First-principles data

DD-r²SCAN run on alpha-quartz SiO2 (P3_221), Ag-on-Si substitution, total spin moment of 1 μB in the -2 charge state and 0 μB in the -3 charge state, with a metastable structure in the -2 charge state (remark: an unsure charge correction; such values missed their lab check) finished: Franck–Condon relaxation energy in charge state -2 after a vertical transition from charge state -3 = 1.85 eV, Franck–Condon relaxation energy in charge state -3 after a vertical transition from charge state -2 = 1.49 eV
rev-vdW-DF2//r²SCAN+rVV10 run on otherwise H-saturated Si(001)(2×1), reaction GeH3C4H9(g) → GeH2C4H9* + H* (dissociative adsorption) at neighbouring atoms of two dimers in one row (bare Si and bare Si), slab model with a 2.36 nm² lateral cell (remark: not checked against measurements) finished: E_ads of the unreacted molecule (negative = bound) = -0.71 eV, reaction energy from separated reactants to product = -2.78 eV
RPBE//rev-vdW-DF2 run on AlH3 on the Al-terminated (110) surface of D0₂₃ ZrAl3 (remark: the same calculation in rev-vdW-DF2 missed its lab check on binding energies) finished: Gibbs free energy change on adsorption (harmonic) at 200 °C and 10 Pa = -0.59 eV, Gibbs free energy change on adsorption (harmonic) at 300 °C and 10 Pa = -0.35 eV, Gibbs free energy change on adsorption (harmonic) at 400 °C and 10 Pa = -0.10 eV
r²SCAN+rVV10 run on OH-terminated m-ZrO2(-111) (4.5 bridging OH nm⁻²), Si atom (bonded to 3 O and C) of intact adsorbed (3-aminopropyl)triethoxysilane, areal coverage of 0.75 per square nanometer (remark: a bond of the surface opens) finished: shortest Si–O bond length = 1.63 Å, longest Si-O bond distance = 1.64 Å, bonded Si–C distance = 1.86 Å, vertical offset Δz from the highest non-H atom of the pre-adsorption surface = 3.5 Å
PBEsol on HSE06 geometries run on m-HfO2, Ti-Al pair (Ti(Hf)–Al(Hf)), charge 0, spin 1/2, about C1 symmetry, nucleus: O with 1 Al at 1.85 Å and 2 Hf at 2.03 to 2.13 Å, 2.68 Å from the atom with the most spin (remark: a lower, rearranged state exists) finished: a_iso(¹⁷O) = -6.27 MHz, anisotropic part b of the ¹⁷O hyperfine interaction (A∥ = a_iso + 2b) = -11.6 MHz, electric quadrupole interaction constant eQV_zz/h of O-17 = -0.86 MHz, integrated spin magnetization in the atom's Voronoi volume = 0.073 electrons
r²SCAN+rVV10 run on (11-20) surface of α-AlF3, ligand transfer F* + SiCl4 → Cl* + SiFCl3, which hands Cl to a top Al atom (originally bonded to 5 F), periodic surface cell, 1.39 nm² in area finished: Bader atomic charge of the reacting aluminum atom in the transition-state structure = 2.63 e, Bader atomic charge of the reacting fluorine atom in the transition-state structure = -0.91 e, Bader atomic charge of the reacting silicon atom in the transition-state structure = 3.05 e, Bader atomic charge of the reacting chlorine atom in the transition-state structure = -0.73 e
RPBE//rev-vdW-DF2 run on reaction Ru(CH2CHCHCH2)(PhEt)* → Ru(CH2CHCHCH2)* + PhEt* on Ru(10-15) precovered with 5.9 O per nm², 1.69 nm² cell, PhEt: ethylbenzene (remark: the layer rearranges into a higher form than its reference, and a lower one may exist; the search may have missed a lower arrangement of the layer; a lower path, on which other bonds change too, may exist; only an estimate, as no saddle converged) finished: Ea from the adsorbed reactant = 0.76 eV, transition-state energy referenced to the vapor-phase reactant = 0.72 eV
HSE run on ordered AlSb0.75As0.25 (P-43m), H-on-Sb substitution, alloy with an ordered atomic arrangement (remark: spin-orbit coupling matters here, and is left out; a charge may not be stable) finished: charge-state transition level (0/2−) referenced to the VBM = 1.22 eV, charge-state transition level (0/2−) under the CBM = 0.20 eV